Calculated properties

According to hybrid DFT (HSE06), a 2D sheet of Mn1 O4 Pd1 (#12) (2 layers) (remark: not the ground state) has a net spin moment of 0.50 Bohr magnetons per atom.

At the N12 level, Cr1 Cs2 I6 Li1 (#164) shows a maximum site-projected spin moment of 2.907 μB.

At the DFT (PBEsol) level, As1 Ni1 Sc2 (#38) (remark: without LO-TO splitting) shows a highest-frequency Γ mode without LO–TO splitting of 264 1/cm.

According to r2SCAN-L, Ba2Sr2RhAu (P-4m2) (remark: doubtful: it includes the strain energy of another functional's geometry) has a ΔH$_{mix}$ relative to Sr$_{4}$RhAu (P4/mmm) and Ba$_{4}$RhAu (P4/mmm) of 8.211 meV atom⁻¹.